Simulation summary

r2SCAN run on Sr2CuF6 in I4/mmm finished: maximum local moment m_max = 0.74 μ_B, saturation magnetization = 0.00 T, min(E_non-FM) − EFM = -2 meV per magnetic atom